Calculated properties

formula  space group  case  method  remark  top optical phonon [cm⁻¹]
AlB$_2$N$_2$P  P3m1  -  MACE-MPA-0 (machine-learned potential)  without LO-TO splitting  806
LuGaO$_3$  P6$_3$/mmc  +1% biaxial strain in the (0001) plane, other dimensions held  PET-OMAD-S (machine-learned potential)  without LO-TO splitting  613